First-principles data

Formula & Case & Theory & Remark & C_Q(¹¹⁵In) [MHz] \\
\hline
a-InGaZnO$_4$ obtained at a quenching rate of 3 K ps⁻¹ & In atom (bonded to 6 O at 2.09 to 2.29 Å) (the lower in coupling of 2 such), quenched structure 8, no defects & HSE06 on r2SCAN geometries & such values missed their lab check, which had only other elements; a learned potential made the glass & -255 \\